Experiment gives unstrained MgSe (zinc blende, F-43m) a band gap of 4.05 eV (300 K). DFT (r2SCAN) gives NiAs-type magnesium selenide [P6_3/mmc] (+3% biaxial strain in the (0001) plane) a calculated minimum vertical band gap of 2.712 eV.
rSCAN predicts that magnesium boron nitride [P4/mmm] (+2.4% uniaxial strain along [110], other dimensions held) has a calculated minimum vertical band gap of 0.738 eV.